First-principles data

With DFT (PBE), we obtain for Ga₃In₄P₂As₅ [No. 160] ((0001) in-plane biaxial strain of -1.2%) a strain normal to the (0001) plane of 0.623 %.
Calculations on SrPCl [No. 107] with PET-OMat-S (machine-learned potential) (remark: without LO-TO splitting) yield a highest zone-center phonon frequency of 342 cm-1.
With MACE-MPA-0 (machine-learned potential), we obtain for YInAl2N4 [Pmmm] a lowest optical phonon at the zone centre (negative if imaginary) of -340.1 cm⁻¹.
Calculations on PbBeAs₂ [No. 160] (-3.6% [112̄0] uniaxial strain) with DFT (PBE) yield a lattice constant c of 20.43 Å, a density of 6.427 g/cm³, a mean distance to the nearest neighbour of 2.417 Å, a shortest distance from Be to its first shell of neighbours of 2.316 Å, a longest distance from Be to its first shell of neighbours of 2.365 Å and a mean transverse strain of 0.844 %.